According to DFT-r2SCAN, Ni5Sb2 (space group C2/m) has a reflectivity for light of wavelength 450 nm of 39 %, a reflectivity for light of wavelength 550 nm of 46 %, a reflectivity for light of wavelength 633 nm of 54 % and a reflectivity for light of wavelength 650 nm of 55 %.

At the r2SCAN+U level, MnTi2(PO4)3 (space group R-3c) shows a bulk-to-shear modulus ratio of 2.28, a longitudinal speed of sound of 8.34 km s⁻¹, a shear wave velocity of 4.39 km s⁻¹, a Debye sound velocity v_D of 4.91 km s⁻¹, a T_D of 630 K and a κ_ph,min of 1.8 W m⁻¹ K⁻¹.

According to DFT-r2SCAN, Nb5Au2 (space group I4/mmm) has an imaginary part of the interband dielectric function at 3 eV of 20 and an imaginary part of the interband dielectric function at 5 eV of 13.

At the DFT-r2SCAN level, LuV2Al20 (space group Fd-3m) shows an abs. cross section per particle volume (small sphere in water, 400–700 nm) of 9.5 μm²/μm³ and an abs. cross section per particle volume (small sphere in water, 700–1350 nm) of 2.4 μm²/μm³.